{"compound": "Mn2SiSe4", "space_group": "I-42m", "method": "DFT-LDA", "calculated band gap [eV]": 1.16}
{"compound": "Pt₃Pd₃V₂", "space_group": "Pmmm, orthorhombic", "system": "at the lattice parameters of Nb₂Pd₃Pt₃", "method": "r2SCAN meta-GGA", "calculated band gap [eV]": 0.00}
{"compound": "CsSe₃", "space_group": "P-1, triclinic", "method": "HSE06 hybrid DFT", "calculated band gap [eV]": 1.80}
{"compound": "NiMn₄Ta₅", "space_group": "P4/mmm, tetragonal", "system": "(001) in-plane biaxial strain of +2%", "method": "HSE06 hybrid DFT", "calculated band gap [eV]": 0.00}
{"compound": "BaTa2As2O11", "space_group": "R-3m", "system": "+1.5% shear strain between [1-100] and [11-20]", "method": "r2SCAN meta-GGA", "calculated band gap [eV]": 3.23}
{"compound": "BiIrS", "space_group": "P2₁3, cubic", "method": "DFT (PBEsol)", "calculated band gap [eV]": 0.68}
{"compound": "Ta₂PtTe₆", "space_group": "C2/m, monoclinic", "system": "at a pressure of 2 GPa", "method": "rev-vdW-DF2", "calculated band gap [eV]": 0.00}
{"compound": "C₄H₅N₃O₅", "space_group": "P-1, triclinic", "system": "(001) in-plane biaxial strain of +1.5%", "method": "HSE06+D3", "calculated band gap [eV]": 3.77}
{"compound": "monoclinic benzene (C₆H₆)", "method": "HSE06+D3(BJ)", "calculated band gap [eV]": 5.35}
{"compound": "AgCu3", "space_group": "C2/m", "system": "+1.2% biaxial strain in the (001) plane", "method": "SCAN", "calculated band gap [eV]": 0.00}
{"compound": "Ti4NbW3Cu4", "space_group": "Fmm2", "method": "HSE06 hybrid DFT", "calculated band gap [eV]": 0.00}
{"compound": "MoRe₂Te₆", "space_group": "C2/m, monoclinic", "system": "at the lattice parameters of Ta₂MoTe₆", "method": "r2SCAN+rVV10", "calculated band gap [eV]": 0.00}